ZrO2(-111) (monoclinic, fluorinated surface, 18.0 F/nm²), etch step *ZrF5 + *O + HF(g) + H2O(g) → *ZrF5-F + *O-H + H2O(g) (HF splitting its H-F bond over ZrF5 and O, with H2O as the proton's relay), 1.33 nm² surface cell by RPBE//r²SCAN+rVV10 (remark: not checked against measurements; the surface is metastable, as it has a lower form) => ΔEco-ads of the two molecules prior to reaction (negative means binding) -0.69 eV
C2H4 on an unpassivated Si(100) wafer surface, p(2×2) with buckled dimers, non-dissociative adsorption, θ = 0.85 nm⁻² by HSE06-D3//r²SCAN+rVV10 (remark: the same calculation in r2SCAN+rVV10 missed its lab check) => adsorption energy, defined as E(adsorbate/surface) − E(surface) − E(free adsorbate) -2.36 eV
perovskite CaTiO3 with 1 Y for Ti and 1 Ta for Ti in 8 formula units, lowest arrangement found, stress-free, space group P1 by DD-PBE0 on r²SCAN+rVV10 geometries (remark: not checked against measurements) => calculated VBM–CBM gap 4.11 eV
alpha-quartz SiO2 (P3_221), Cu substitutional on Si (CuSi), charge 0, spin 3/2, about C2 symmetry, nucleus: Si with 4 O at 1.61 to 1.63 Å, 3.11 Å from the atom with the most spin, mean of 2 alike, the lower in isotropic coupling's size of 2 such by HSE (remark: the isotropic part lacks core polarization) => smallest-magnitude principal value of the ²⁹Si hyperfine tensor 1.03 MHz, ²⁹Si principal hyperfine coupling constant (intermediate in magnitude) -1.36 MHz, largest-magnitude principal value of the ²⁹Si hyperfine tensor 1.55 MHz
(110) 180° domain wall in orthorhombic Pca21 Hf0.5Zr0.5O2, a twin that exchanges a and b, by the operation (b,-a,-c), cations ordered in planes that alternate along c by GGA-PBEsol (remark: not checked against measurements) => change in polarization across the wall, with oxygen staying in its cation tetrahedron 108.8 μC/cm2
an O vacancy with added N near the interface of amorphous Al2O3 on bixbyite In2O3(001), 7.3 Å into the bixbyite In2O3 from interface 1 by HSE (remark: one site in one model; not checked against measurements) => energy required to remove the N atom to a free neutral atom at fixed defect charge +2 1.61 eV, energy required to remove the N atom to a free neutral atom at fixed defect charge +1 2.55 eV, energy required to remove the N atom to a free neutral atom at fixed defect charge 0 3.82 eV, binding energy with respect to free atomic nitrogen for a mid-gap Fermi level in bixbyite-type In2O3 (positive means favourable) 1.61 eV, binding energy with respect to free atomic nitrogen for a Fermi level at the conduction-band edge of bixbyite-type In2O3 (positive means favourable) 4.36 eV
Mo(110)-(2×1)-O (θ = 1/2, 3-fold hollow sites), O atom (in C5MoO5; bonded to C; 3.6 Å above the adsorbate-free surface's top heavy atom; one of 2 alike) of reacted Mo(CO)6 (split into C5MoO5 (on Mo and O) and CO (on Mo)), adsorbate coverage of 0.89 per nm² by PBEsol ΔSCF on r²SCAN+rVV10 geometries (remark: its lab check passed, but had no case like this; other products may be lower) => O 1s BE (vs. EF, one-point calibration to experiment) 532.72 eV
AlN (aluminium nitride), substitutional bismuth on the aluminum site, charge-neutral by r²SCAN => interatomic separation r(Bi-N) for the 3 N atoms closest to Bi 2.24 Å, Bi–N stretching force constant for the 3 nearest N neighbors 9.6 eV/Å², Bi–N distance (4th nearest N atom) 2.35 Å, spring constant along the line from bismuth to the 4th closest nitrogen atom 5.5 eV/Å²
reaction CH2CH* + O* → C2H2* + OH* on the Pt(111) surface by rev-vdW-DF2 (remark: not checked against measurements) => surface reaction energy ΔE, each adsorbate in its own cell 0.00 eV
gas-phase reaction Co(acac)(cod) + NH3 → Co(NH2)(cod) + Hacac, acac: acetylacetonato, cod: 1,5-cyclooctadiene by r²SCAN-D4//PBE0-D3(BJ) (remark: not checked against measurements; a ground state's spin is unsure) => ΔH_rxn at 298 K 144.0 kJ mol⁻¹
reaction Ti(CH3CH(CH3)O)4(NH2)* → Ti(CH3CH(CH3)O)3(NH2)* + CH3CH(CH3)O* on N/Ti-terminated TiN(100) by optB88-vdW//rev-vdW-DF2 (remark: this method puts whole depositions too far uphill) => surface reaction energy ΔE, each adsorbate in its own cell 0.11 eV
reaction I2* → 2 I* on Al-terminated θ-CuAl2(001) by r²SCAN+rVV10//rev-vdW-DF2 (remark: the same calculation in rev-vdW-DF2 missed its lab check; the path may rise further; only an estimate, as no saddle converged; a reactant or product has no intact minimum) => apparent activation barrier, referenced to the gas-phase reactant -1.80 eV
amorphous In2O3, In atom (neighbours O at 2.12, 2.14, 2.15, 2.18 and 2.18 Å; nearest metal In at 3.18 Å; 2.69 Å from the defect) at interstitial H (charge +1; as a hydroxyl; nearest metals In at 2.7 Å, In at 2.7 Å, In at 2.8 Å, In at 3.1 Å and In at 3.3 Å) by r²SCAN (remark: not checked against measurements; a learned potential made the glass; includes a lasting rearrangement of the glass; without the cell's charged background, about 0.2 eV higher per unit of positive charge; with the core hole its sign may differ) => initial-state In 1s core-level shift (CLS) from the mean In binding energy in the defect-free film 0.59 eV, defect-induced initial-state shift in the In 1s binding energy of the same atom 0.20 eV
beta-Si3N4, H-O pair (H_i–O_i), net spin moment: 1 μB for charge -2, 0 μB for charge -3, metastable defect configuration for charge -2 by HISS (remark: one charge is never the lowest (negative U); the pair isn't bound at some charges) => mass-weighted structural difference ΔQ = (Σ mi ΔR_i²)^½ between charge states -2 and -3 1.82 amu^½ Å, largest atom displacement on changing charge state, -2/-3 0.44 Å
non-crystalline In–Ga–Zn oxide with [In]:[Ga]:[Zn] = 3:1:1, In atom (bonded to 6 O at 2.09 to 2.36 Å), pristine, quenched model 4 by LAK on r²SCAN geometries (remark: such values missed their lab check, which had only other elements; a learned potential made the glass) => nuclear quadrupole interaction constant C_Q(¹¹⁵In) -258 MHz
gaseous Si(NMe2)2(NEtMe)⁻, singlet, anion of: bis(dimethylamido)(ethylmethylamido)silicon by ωB97X-D3(BJ) => Hirshfeld atomic charge of Si 0.03 e, minimum Hirshfeld charge of any NMe2 ligand -0.34 e, maximum Hirshfeld charge among the dimethylamido ligands -0.33 e, q_Hirshfeld(NEtMe) -0.35 e